First-principles data

Rb₃Na₂I₅ [Immm]
functional: r²SCAN
computed band gap: 4.04 eV

ZrWSn2Se8 [C2/m]
functional: AM05
electronic DOS in a window of about ±0.4 eV centered on the Fermi energy: 0.490 states/eV per atom

LaAg₄Ga₂ [I4/mmm]
functional: PET-OMat-S (machine-learned potential)
Voigt–Reuss–Hill shear modulus: 12.91 GPa
Young's modulus (Voigt–Reuss–Hill average): 36.30 GPa
elastic stiffness constant C11: 82.64 GPa
elastic stiffness constant C12: 58.08 GPa
elastic stiffness constant C13: 44.10 GPa
elastic stiffness constant C33: 128.7 GPa

Fr₂MnI₄Cl₂ [I4/mmm]
functional: HISS
net magnetization: 0.33 Bohr magnetons per atom

Ag₂Fe₂SeTe₃ [C2]
functional: r²SCAN
remark: not the ground state
density: 5.764 g cm⁻³
average nearest-neighbor distance ⟨d_NN⟩: 2.541 Å
a: 13.39 Å
lattice parameter b: 6.199 Å
lattice parameter c: 6.142 Å
β angle of the conventional unit cell: 116.9 °

SrCu₂Se₂ [P3̄m1]
functional: r²SCAN
computed band gap: 0.95 eV

KRbNaInF₆ [F4̄3m]
functional: HSE06
computed band gap: 7.66 eV

ZrVRu₂ [Fm3̄m]
functional: PBEsol
electronic DOS in a window of about ±0.2 eV centered on the Fermi energy: 1.228 states/eV per atom
average Fermi velocity: 2.387 10⁵ m/s
Voigt–Reuss–Hill shear modulus: 66.72 GPa
Young's modulus (Voigt–Reuss–Hill average): 182.2 GPa
elastic stiffness constant C11: 318.0 GPa
elastic stiffness constant C12: 180.0 GPa

Al4NP3 [P3m1]
functional: PBEsol
mean atomic volume: 17.7 Å³ per atom

chalcopyrite AgInS₂
functional: B3LYP
minimum optical phonon frequency ω_min at the Γ point (imaginary modes negative): 41.86 1/cm

Ga₄AlN₄As [R3m]
functional: PET-OMAD-S (machine-learned potential)
minimum optical phonon frequency ω_min at the Γ point (imaginary modes negative): 59.63 1/cm

Ta₂NbRuN₄ [Pmm2]
functional: PET-OMat-S (machine-learned potential)
formation enthalpy: -0.70 eV/atom

VC₂ [P6/mmm], on the lattice of VB2
functional: HSE12s
electronic DOS in a window of about ±0.2 eV centered on the Fermi energy: 0.289 states/eV per atom
spin polarization ratio near the Fermi energy: 13.15 %
largest local magnetic moment (spin contribution): 1.801 μB

Ag₂InGaO₄ [P6̄m2]
functional: MS0
hole conductivity effective mass (directional harmonic mean): 1.122 m0

InAl3N4 [Amm2], -1.5% biaxial strain in the (001) plane
functional: PBEsol
mean atomic volume: 11.5 Å³ per atom

Cs₃TlF₄ [R3m], +2% biaxial strain in the (0001) plane
functional: TM
E(ε) − E(0): 1.381 meV/atom
avg. in-plane stress (+ = tension): 0.574 GPa

Mg₂PdNi [P4/mmm]
functional: HISS
minimum optical phonon frequency ω_min at the Γ point (imaginary modes negative): 124.8 1/cm

YPtAu₂ [I4/mmm]
functional: PBEsol
elastic stiffness constant C13: 124.8 GPa
elastic stiffness constant C33: 197.6 GPa
elastic stiffness constant C44: 63.42 GPa
Drude plasma energy ħω_p averaged over directions: 4.858 eV
in-plane Drude plasma frequency: 4.950 eV
bare c-axis plasma frequency ω_p,c: 4.668 eV

Zn₃STe₂ [Imm2]
functional: HSE06
computed band gap: 2.07 eV

W₂Ti₂S₇Se [P3m1], +3% biaxial strain in the (0001) plane, other dimensions held
functional: HSE06+D3(BJ)
electronic DOS in a window of about ±0.4 eV centered on the Fermi energy: 0.200 states/eV per atom
E(ε) − E(0): 26.67 meV/atom
avg. in-plane stress (+ = tension): 7.619 GPa

ScRhAu₂ [P4/mmm]
functional: PET-OMat-S (machine-learned potential)
formation enthalpy: -0.69 eV/atom

LiBa₂AgP₂ [P6̄m2]
functional: r²SCAN
computed direct band gap: 1.055 eV

Pd₆Au₂CdAg₃ [I4mm]
functional: r²SCAN+rVV10
electronic DOS in a window of about ±0.4 eV centered on the Fermi energy: 0.490 states/eV per atom

TaMo₂ [P4/mmm]
functional: vdW-DF2
electronic DOS in a window of about ±0.4 eV centered on the Fermi energy: 0.563 states/eV per atom